At the DFT-r2SCAN level, GeSiO4 (Pnc2) (on the lattice of SnSiO4) shows an avg. NN distance rNN of 1.856 Å and an average of the 6 shortest interatomic distances from the Ge site of 1.972 Å.